DFT results

We ran revPBE on Zn2MgS2Se (P3m1, #156) (+1.5% isotropic strain within the (0001) plane) and found that its E(ε) − E(0) is 3.527 meV/atom and its mean in-plane stress σ∥ (positive = tensile) is 1.654 GPa.

When Ge5Si (P3m1, #156) (+2% isotropic strain within the (0001) plane) is calculated with DFT (PBEsol), the E(ε) − E(0) is 9.069 meV/atom and the mean in-plane stress σ∥ (positive = tensile) is 3.082 GPa.

We ran vdW-DF on Zn3CdS3Se (P3m1, #156) (+4.5% (0001) biaxial strain, out-of-plane dimension fixed) and found that its E(ε) − E(0) is 32.65 meV/atom and its mean in-plane stress σ∥ (positive = tensile) is 4.290 GPa.

When SnGe8Si (Cm, #8) (+3% (001) biaxial strain, out-of-plane dimension fixed) is calculated with SevenNet-0 (machine-learned potential), the E(ε) − E(0) is 12.60 meV/atom and the mean in-plane stress σ∥ (positive = tensile) is 2.608 GPa.

When NiPdGeSi (Pm, #6) (+3% isotropic strain within the (001) plane) is calculated with SevenNet-0 (machine-learned potential) (remark: doubtful: it relaxed to a cell whose proportions differ from the given one's by over 8%), the E(ε) − E(0) is 9.120 meV/atom and the mean in-plane stress σ∥ (positive = tensile) is 3.245 GPa.

When a two-dimensional crystal of BiSnSbTe4 (biaxially strained in plane by +1.5%) is calculated with DFT (PBEsol), the E(ε) − E(0) is 3.166 meV/atom and the mean normal membrane stress (tension positive) is 1.412 N/m.

We ran SevenNet-0 (machine-learned potential) on KO3Cl (Pnma, #62) (applied [001]–[100] shear of +6.75%) and found that its E(ε) − E(0) is 1.657 meV/atom and its τ is 0.404 GPa.

When vacancy-ordered double perovskite SnCs2I6 (uniaxial strain ε = -1% along [111]) is calculated with WC, the E(ε) − E(0) is 0.364 meV/atom and the uniaxial tensile stress (negative in compression) is -0.295 GPa.